Simulation summary

We ran r²SCAN on AlInBaSi (space group No. 31) and found that its formation energy is -0.4 eV per atom. When CrTaC (space group No. 123) is calculated with r²SCAN, the formation energy is -0.4 eV per atom.